Simulation summary

Br2/hydroxylated m-HfO2(-111), OH density 2.3 nm⁻² terminal and 2.3 nm⁻² bridging, non-dissociative adsorption, θ = 0.76 nm⁻² by HSE06-D3//r2SCAN+rVV10 (remark: not checked against measurements) -> adsorption energy E_ads (negative = exothermic) -0.92 eV